First-principles data

TiMnAgTe4 in Imma, orthorhombic
functional: PBEsol
DOS within ~0.4 eV of E$_F$: 0.578 states/eV per atom
largest single-site spin moment (m$_{max}$): 3.507 μ_B

W$_3$Ti$_2$Si$_2$C$_7$ in R3m, #160, at 6 GPa
functional: PET-OMAD-S (machine-learned potential)
mean atomic volume: 11.7 Å^3/atom